Calculated properties

compound  space group  system  functional  remark  result  experiment
Pb3O4  P42/mbc  -  r2SCAN  -  shallow-donor binding energy in the hydrogenic effective-mass approximation 28.5 meV; donor Bohr radius 16.3 Å; static permittivity ε<sub>s</sub> in the screened Coulomb potential of a point charge 15.6  -
Ca<sub>5</sub>YGe<sub>3</sub>  No. 44  -  r2SCAN  -  heat of formation -0.70 eV/atom  -
PbLu15W7TcO48  P1  -  HSEsol  -  net magnetization 0.00 μB/atom  -
Zn<sub>4</sub>HfS<sub>6</sub>  No. 10  -  r2SCAN+rVV10  -  elastic shear modulus 21 GPa; modulus of elasticity in tension 53 GPa  -
Nb12N13  C2/m  -  r2SCAN  -  V/N 10.9 Å3/atom  -
Pr<sub>12</sub>AlGe<sub>8</sub>Si<sub>3</sub>  No. 38  -  r2SCAN  4f moments left out  net magnetization 0.00 μB/atom  -
ordered Mg<sub>0.5</sub>Cd<sub>0.5</sub>S  No. 33  P at the S position (P<sub>S</sub>)  the study of a defect (r2SCAN+rVV10, along one configuration coordinate)  -  acceptor-related photoluminescence bandwidth (room temperature) 0.38 eV; HR factor of the defect 14.6  -
TaTcC<sub>2</sub>  No. 44  -  r2SCAN  -  density 11.91 g/cc; ΔE vs. competing phases 120 meV per atom; crystal binding energy relative to isolated atoms 7.62 eV/atom; DOS at the Fermi level 0.18 per eV per atom  -
mercury(II) metavanadate  No. 2  -  HSE06, on the structure from r2SCAN+rVV10  -  ion-clamped dielectric constant from the HSE06 hybrid functional 4.52  -
Ta<sub>3</sub>Ga<sub>2</sub>N (211) surface  No. 213  -  r2SCAN  -  γ<sub>surf</sub> 2.11 J m-2  -
KNa<sub>2</sub>Cu<sub>3</sub>P<sub>2</sub>  No. 166  -  r2SCAN  -  elastic shear modulus 25 GPa; modulus of elasticity in tension 61 GPa  -
trilithium vanadate  No. 215  -  r2SCAN+rVV10  -  net magnetization 0.00 μB/atom  -
Ta<sub>3</sub>W<sub>4</sub>C<sub>3</sub>  No. 139  -  r2SCAN  -  elastic shear modulus 184 GPa; modulus of elasticity in tension 465 GPa  -
BaThB<sub>2</sub>O<sub>6</sub>  R-3, no. 148  -  r2SCAN  with most of the surface rearranged  weighted surface energy γ̄ (Wulff shape) 0.62 J m-2; area fraction of the dominant facet family in the Wulff shape 65 %; equilibrium morphology flatness 1.06; equilibrium crystal shape (ECS) elongation 1; equilibrium crystal shape (ECS) sphericity Ψ 0.90; 5 nm particle formation energy -3.164 eV/atom  -
Rh<sub>2</sub>PtSn (0001) surface  No. 166  -  RPBE  on (0001), nearest to Pt  dissociative adsorption barrier of gas-phase H<sub>2</sub> (RPBE) 0.23 eV; H<sub>2</sub> dissociation TS energy (RPBE) 0.23 eV  -
CuAu-type copper indium disulfide  -  -  HSE06  -  calculated energy band gap 1.13 eV  CuInS2 (chalcopyrite, I-42d): band gap 1.53 eV